Calculations on InGaO3 (10-12) on an Ag3PS4 (100) substrate, lattice match 2 with r²SCAN+rVV10 yield an interfacial work of separation of 0.455 J m⁻², a smallest cross-interface atomic separation of 1.64 Å and a dipole-induced potential shift at the interface of 0.750 eV. Calculations on NdN (100) on an Ar (100) substrate with r²SCAN+rVV10 yield an interfacial work of separation of 0.188 J m⁻², a smallest cross-interface atomic separation of 3.39 Å and a dipole-induced potential shift at the interface of 0.655 eV. Calculations on MgAl2Se4 (0001) on a NbO2 (101) substrate with r²SCAN+rVV10 yield an interfacial work of separation of 0.299 J m⁻², a smallest cross-interface atomic separation of 2.90 Å and a dipole-induced potential shift at the interface of -0.433 eV. Calculations on Ag4SiO4 (110) on an Ag2SiO3 (010) substrate with r²SCAN+rVV10 yield an interfacial work of separation of 1.22 J m⁻², a smallest cross-interface atomic separation of 2.15 Å and a dipole-induced potential shift at the interface of -1.21 eV. Calculations on Cu3Al (100) on a TiSb2 (101) substrate with r²SCAN+rVV10 yield an interfacial work of separation of 1.90 J m⁻², a smallest cross-interface atomic separation of 2.44 Å and a ΔΦ (Cu3Al relative to TiSb2) of 0.640 eV. Calculations on Fm-3m Ca(111) on P63/mmc Cr2AlC(0001) with r²SCAN+rVV10 yield an interfacial work of separation of 2.37 J m⁻², a smallest cross-interface atomic separation of 2.83 Å and a ΔΦ (Ca relative to Cr2AlC) of -1.52 eV. Calculations on ferroelectric orthorhombic ZrO2 (110) on a BaSnO3 (110) substrate with r²SCAN+rVV10 yield an interfacial work of separation of 2.14 J m⁻², a smallest cross-interface atomic separation of 2.00 Å and a dipole-induced potential shift at the interface of -0.588 eV. Calculations on Si (100) on a Sc2Si2O7 (110) substrate, lattice match 2 with r²SCAN+rVV10 yield an interfacial work of separation of 1.04 J m⁻², a smallest cross-interface atomic separation of 1.74 Å and a dipole-induced potential shift at the interface of 0.990 eV. Calculations on Pt (111) on a CaZn2P2 (0001) substrate, lattice match 2 with r²SCAN+rVV10 (remark: this method failed a lab check: work of separation) yield an interfacial work of separation of 2.04 J m⁻². Calculations on Ag (111) on a MgNb2O6 (100) substrate with r²SCAN+rVV10 (remark: this method failed a lab check: work of separation) yield an interfacial work of separation of 0.822 J m⁻². With r²SCAN+rVV10, we obtain for ZnSiN2 (010) on a Sr2Si (100) substrate an interfacial work of separation of 1.79 J m⁻², a smallest cross-interface atomic separation of 2.18 Å and a dipole-induced potential shift at the interface of 2.63 eV. With r²SCAN+rVV10, we obtain for R-3m Y2C(0001) on Fm-3m PbSe(111), fit 4 (remark: this method failed a lab check: work of separation) an interfacial work of separation of 2.54 J m⁻². With r²SCAN+rVV10, we obtain for LaS (100) on a CoPt (001) substrate an interfacial work of separation of 2.63 J m⁻², a smallest cross-interface atomic separation of 2.81 Å and a ΔΦ (LaS relative to CoPt) of -3.27 eV. With r²SCAN+rVV10, we obtain for Au(111) on BiOCl(001) (matlockite structure) (remark: this method failed a lab check: a work of adhesion's change between two substrates) an interfacial work of separation of 0.400 J m⁻², a work of adhesion (capped at twice the metal surface energy) of 0.399 J m⁻² and a contact angle (CA) of 132 deg. Calculations on As2Te3 (001) on a DyCl3 (001) substrate with r²SCAN+rVV10 yield an interfacial work of separation of 0.177 J m⁻², a smallest cross-interface atomic separation of 3.34 Å and a dipole-induced potential shift at the interface of 0.0584 eV. Calculations on Im-3m Mo(111) on Im-3m W(111), fit 3 with r²SCAN+rVV10 yield an interfacial work of separation of 7.84 J m⁻², a smallest cross-interface atomic separation of 2.72 Å and a ΔΦ (Mo relative to W) of -0.264 eV. Calculations on Ti3Ge (100) on a NiS (11-20) substrate with r²SCAN+rVV10 yield an interfacial work of separation of 3.73 J m⁻², a smallest cross-interface atomic separation of 2.29 Å and a ΔΦ (Ti3Ge relative to NiS) of -2.01 eV. Calculations on the interface between Rh (001) and zircon-structured ZrSiO4 (101) with r²SCAN+rVV10 (remark: this method failed a lab check: a work of adhesion's change between two substrates) yield an interfacial work of separation of 1.83 J m⁻², a work of adhesion (capped at twice the metal surface energy) of 1.83 J m⁻² and a contact angle (CA) of 114 deg. Calculations on R-3m Ti8C5(01-12) on F-43m InP(110) with r²SCAN+rVV10 (remark: this method failed a lab check: work of separation) yield an interfacial work of separation of 2.37 J m⁻². Calculations on CuAlS2 (101) on a Zr3GeO8 (103) substrate with r²SCAN+rVV10 yield an interfacial work of separation of 1.27 J m⁻², a smallest cross-interface atomic separation of 1.74 Å and a dipole-induced potential shift at the interface of 0.0631 eV. With r²SCAN+rVV10, we obtain for Si (110) on a GeSe (001) substrate an interfacial work of separation of 1.35 J m⁻², a smallest cross-interface atomic separation of 2.35 Å and a dipole-induced potential shift at the interface of 0.667 eV. Calculations on NbP (103) on an In2Si2O7 (110) substrate with r²SCAN+rVV10 (remark: this method failed a lab check: work of separation) yield an interfacial work of separation of 1.42 J m⁻². Calculations on ThSe (100) on a CoSi (100) substrate with r²SCAN+rVV10 yield an interfacial work of separation of 2.76 J m⁻², a smallest cross-interface atomic separation of 2.49 Å and a ΔΦ (ThSe relative to CoSi) of -1.95 eV. Calculations on AlInAs2 (100) [zincblende (110)] on a CaPtO3 (110) substrate with r²SCAN+rVV10 yield an interfacial work of separation of 2.77 J m⁻², a smallest cross-interface atomic separation of 1.70 Å and a dipole-induced potential shift at the interface of -1.30 eV.